DFT (r2SCAN) gives neutral antisite Ru on the Li sublattice in monoclinic LiRuO$_3$ (space group C2/m, #12) (30-atom supercell) a mean outward NN displacement Δr around the defect of -0.103 Å and a max. displacement of host atoms of 0.190 Å.

DFT (r2SCAN) gives the (001) facet of tetragonal Ta$_2$W (space group I4/mmm, #139) (slab thickness = 9.8 Å) a work function Φ of 4.0 eV.

PET-OMat-S (machine-learned potential) gives the (001) surface of Ta3WMo8 (space group Immm) (14.3 Å film) an E$_{surf}$ of 3.4 J m-2.

WC predicts that the (010) surface of Mg2TaN3 (space group C2/m) (4.6 Å film) has a work function Φ of 4.8 eV.

mTASK predicts that ScZn2Ga (space group P4/mmm) has a density of states within about 0.4 eV of the Fermi energy of 0.454 states/eV per atom.

r2SCAN+SOC gives orthorhombic Au$_7$Zn$_2$Ga$_2$ (space group Imm2, #44) (remark: doubtful: it includes the strain energy of another functional's geometry) a formation energy of -0.1 eV per atom.

hybrid DFT (HSE06) predicts that neutral antisite Si on the C sublattice in hexagonal Nb$_4$AuSiC$_2$ (space group P-6m2, #187) (32-atom supercell) has a density of states within about 0.4 eV of the Fermi energy of 0.398 states/eV per atom.

DFT (r2SCAN) predicts that a neutral Ba vacancy (site 2 of 2) in trigonal Ba$_3$MgFe$_2$O$_9$ (space group P-3m1, #164) (30-atom host supercell, chemical potentials taken from the elemental phases) has a formation energy E$_f$ of 9.5 eV.

DFT (r2SCAN) predicts that the (010) facet of orthorhombic Y$_3$RhPd$_2$In$_2$Sn (space group Amm2, #38) (slab thickness = 6.6 Å) has an E$_{surf}$ of 1.4 J m-2.

BEEF-vdW predicts that B on the C site in hexagonal Ti$_4$AuZnC$_2$ (space group P-6m2, #187) (sublattice concentration 1/8) has a density of states within about 0.4 eV of the Fermi energy of 0.765 states/eV per atom.

DFT (PBEsol) predicts that a neutral Co-on-Al antisite (site 1 of 7) in CoAl3 (space group P-1) (32-atom cell) has a density of states within about 0.4 eV of the Fermi energy of 0.414 states/eV per atom, a degree of spin polarisation around E$_F$ of -10.11 %, a total spin moment per cell of 0.768 Bohr magnetons and a maximum spin magnetic moment on a single atom of 0.649 Bohr magnetons.

DFT (r2SCAN) gives a neutral In vacancy (site 3 of 4) in trigonal In$_2$GaSb$_3$ (space group P3m1, #156) (36-atom supercell) a mean outward NN displacement Δr around the defect of -0.381 Å and a max. displacement of host atoms of 0.407 Å.

optB88-vdW predicts that the (100) facet of tetragonal CaAg$_2$SnS$_4$ (space group I-42m, #121) (slab thickness = 15.3 Å) (remark: doubtful: it includes the strain energy of another functional's geometry) has an E$_{surf}$ of 0.8 J m-2.

DFT (LDA) predicts that a slab model of the (110) surface of KNa$_2$P (~8 Å thick, indexed on the ordered crystal's axes, outermost Na replaced by Li) has a theoretical band gap of 0.2 eV.

hybrid DFT (HSE06) predicts that RhIn2 (space group Fm-3m) has a theoretical band gap of 0.0 eV.

hybrid DFT (HSE06) predicts that an atomically thin sheet of monoclinic Co$_2$TeO$_3$Cl$_2$ (space group P2$_1$/m, #11) (N = 2 layers) has a theoretical band gap of 3.2 eV.

DFT (PBEsol) predicts that Se on the P site (3-fold site) in trigonal RhNiP (space group P31m, #157) (sublattice concentration 1/9) has a ΔE$_{sub}$ of 1.5 eV.

hybrid DFT (HSE06) gives tetragonal ordered Cd$_{0.75}$Hg$_{0.25}$Te (space group I-42m, #121) a theoretical largest gap near E$_F$ of 1.143 eV and a theoretical energy gap between occupied and unoccupied states of 1.143 eV. Measurements on Cd0.75Hg0.25Te (alloy, F-43m) find an optical gap of 1.03 eV (film, electrodeposited, annealed at 300 C, optical absorption).

hybrid DFT (HSE06) gives the (10-10) facet of hexagonal ScGaO$_3$ (space group P6$_3$/mmc, #194) (slab thickness = 11.4 Å) a theoretical minimum direct band gap of 3.153 eV.

AM05 gives the (10-10) facet of hexagonal TaCrAlC (space group P6$_3$mc, #186) (slab thickness = 10.3 Å) (remark: doubtful) a work function Φ of 3.8 eV.

DFT (r2SCAN) gives a neutral Nb vacancy in Nb2Sn (space group I4/mmm) (27-atom cell) a density of states within about 0.4 eV of the Fermi energy of 0.548 states/eV per atom.

hybrid DFT (HSE06) gives the (11-20) surface of Hf4AuC2P (space group P-6m2) (5.0 Å film) (remark: doubtful: it includes the strain energy of another functional's geometry) an E$_{surf}$ of 2.4 J m-2.

DFT (r2SCAN) gives a slab model of the (110) surface of Ti$_2$ZnGe$_3$ (~8 Å thick, indexed on the ordered crystal's axes, outermost Ti replaced by Zr) a work function Φ of 4.0 eV.

SevenNet-0 (machine-learned potential) gives the (11-20) facet of rhombohedral RuTlF$_6$ (space group R-3m, #166) (slab thickness = 3.9 Å) an E$_{surf}$ of 0.1 J m-2.